DFT results

| compound | functional | result |
|---|---|---|
| Si–NH–Si dimer terminated by Br (left) and Cl (right) | DFT (PBE) | combined strain and steric hindrance energy 0.77 eV per dimer; electron removal energy 5.21 eV |
| surface made up of H2N–Si–NH–Si–H dimers | DFT (PBE) | combined strain and steric hindrance energy 0.04 eV per dimer; electron removal energy 3.94 eV |
| Si–O–Si(O)(O) dimer terminated by H3CO (left) and F (right) and strained by +1% | DFT (PBE) | combined strain and steric hindrance energy 0.09 eV per dimer; electron removal energy 4.66 eV |
| H3C–Si–CH2–Si(NH)–OH dimers at −1% strain | DFT (PBE) | combined strain and steric hindrance energy 1.77 eV per dimer; electron removal energy 3.51 eV |
| H2P-Si-NH-Si-OH dimer structure | DFT (PBE) | combined strain and steric hindrance energy 0.24 eV per dimer |
| Si–S–Si dimer capped by H2P– on the left and –OH on the right | DFT (PBE) | combined strain and steric hindrance energy 0.48 eV per dimer |
| surface of NC–Si–O–Si(O)(O)–OH dimers | DFT (PBE) | combined strain and steric hindrance energy 0.40 eV per dimer; electron removal energy 6.59 eV |
| Cl–Si–Si–Cl dimers at −1% strain | DFT (PBE) | combined strain and steric hindrance energy 0.14 eV per dimer; electron removal energy 5.60 eV |
| +2% strained Br-Si-CH2-Si-F dimer structure | DFT (PBE) | combined strain and steric hindrance energy 0.46 eV per dimer; electron removal energy 5.19 eV |
| Si–O–Si dimer capped by HO– on the left and –CN on the right | DFT (PBE) | combined strain and steric hindrance energy 0.06 eV per dimer; electron removal energy 6.61 eV |
| H–Si–O–Si–PH2 dimers | DFT (PBE) | combined strain and steric hindrance energy 0.27 eV per dimer |
| H3C–Si–Si(NH)–CH3 dimers | DFT (PBE) | combined strain and steric hindrance energy 1.43 eV per dimer; electron removal energy 3.60 eV |
| Si–Si(O) dimer bearing NC– (left) and –CN (right) groups and subjected to +1% strain | DFT (PBE) | combined strain and steric hindrance energy 1.44 eV per dimer; electron removal energy 8.21 eV |
| H2P–Si–Si(O)(O)–OCH3 surface dimer | DFT (PBE) | combined strain and steric hindrance energy 0.66 eV per dimer; electron removal energy 4.23 eV |
| Si–O–Si(CH2)(O) dimer terminated by F at both ends, at a strain of +1% | DFT (PBE) | combined strain and steric hindrance energy 1.17 eV per dimer; electron removal energy 5.79 eV |
| H3C–Si(NH)–O–Si(O)(O)–OCH3 dimers at +1.5% strain | DFT (PBE) | combined strain and steric hindrance energy 1.15 eV per dimer; electron removal energy 3.66 eV |